* adsorbate-free Mo(110) against model SiOCH (methylated a-SiO2, 2.8 Si-bound CH3 and 1.4 OH per square nanometre), initial uptake of Mo(CO)6 with no inhibitor, precursor partial pressure 10 Pa: transition-state theory on r²SCAN+rVV10 (no better than guessing on published processes) (remark: this method missed its lab check on sticking probabilities; first steps on ideal surfaces, not a film's selectivity; one patch of a glass that a learned potential made; the slab may have a lower form; this approach missed its lab check on selectivity; uptake on Mo(110) may be too high) decadic logarithm of the uptake rate ratio r(Mo(110))/r(SiOCH) at 150 °C 13.7, decadic logarithm of the uptake rate ratio r(Mo(110))/r(SiOCH) at 250 °C 11.7, decadic logarithm of the uptake rate ratio r(Mo(110))/r(SiOCH) at 350 °C 10.3